* tetragonal Zr$_4$NbTe$_4$ (space group #87): r²SCAN density 7.18 g/cm³, energy above competing phases -2 meV/atom, cohesive energy 5.18 eV/atom, states at Fermi level 0.46 per eV per atom
* VAs (space group Fm-3m), no spin: r²SCAN density 6.64 g/cm³, cohesive energy 3.95 eV/atom, states at Fermi level 1.373 per eV per atom; vs observed: VAs (Pnma): density 6.28 g/cm³
* monoclinic ordered SnTe$_{0.75}$Se$_{0.25}$ (space group #13): r2SCAN+rVV10 density 6.39 g/cm³, energy above competing phases 22 meV/atom, cohesive energy 3.32 eV/atom, states at Fermi level 0.00 per eV per atom
* rhombohedral La$_7$Y$_{24}$SnO$_{48}$ (space group #148): HSE06 density 5.33 g/cm³, energy above competing phases 48 meV/atom
* cubic RhGe$_{63}$ (space group #215): r²SCAN density 5.32 g/cm³, energy above competing phases 26 meV/atom, cohesive energy 3.90 eV/atom, states at Fermi level 0.12 per eV per atom
* orthorhombic Pd$_2$Cu (space group #71): r²SCAN density 11.00 g/cm³, energy above competing phases 24 meV/atom, cohesive energy 4.09 eV/atom, states at Fermi level 1.00 per eV per atom
* tetragonal ordered ZnTe$_{0.2}$Se$_{0.8}$ (space group #82): r²SCAN density 5.37 g/cm³, energy above competing phases 11 meV/atom, cohesive energy 2.76 eV/atom
* NbCoRu (space group P63/mmc): r²SCAN density 10.24 g/cm³, energy above competing phases 36 meV/atom, cohesive energy 5.99 eV/atom, states at Fermi level 0.58 per eV per atom
* tetragonal Cs$_2$CrCl$_4$ (space group #139): r²SCAN density 3.47 g/cm³, energy above competing phases 12 meV/atom, cohesive energy 3.39 eV/atom, states at Fermi level 0.11 per eV per atom
* triclinic FeB$_{12}$S$_{11}$O$_{54}$ (space group #1): r2SCAN+rVV10 density 2.84 g/cm³, energy above competing phases 40 meV/atom, cohesive energy 5.18 eV/atom
* triclinic AuHf$_{12}$Sn$_3$O$_{32}$ (space group #1): r²SCAN density 9.10 g/cm³, energy above competing phases 68 meV/atom, cohesive energy 6.90 eV/atom
* hexagonal YAgGe (space group #189): r²SCAN density 7.22 g/cm³, energy above competing phases -69 meV/atom, cohesive energy 4.34 eV/atom, states at Fermi level 0.10 per eV per atom
* rhombohedral InAsTe$_3$ (space group #160): r2SCAN+rVV10 density 6.37 g/cm³, energy above competing phases 42 meV/atom, cohesive energy 2.80 eV/atom
* orthorhombic BiTiNbO$_6$ (space group #33): r²SCAN density 6.67 g/cm³, energy above competing phases 12 meV/atom, cohesive energy 6.02 eV/atom
* sanbornite (BaSi$_2$O$_5$): r2SCAN+rVV10 density 3.83 g/cm³, energy above competing phases -5 meV/atom, cohesive energy 6.48 eV/atom; vs observed: density 3.7 g/cm³ (sanbornite (β, orthorhombic))
* Ti3SnN (space group Pm-3m): r²SCAN density 6.17 g/cm³, energy above competing phases 96 meV/atom, cohesive energy 5.40 eV/atom, states at Fermi level 0.74 per eV per atom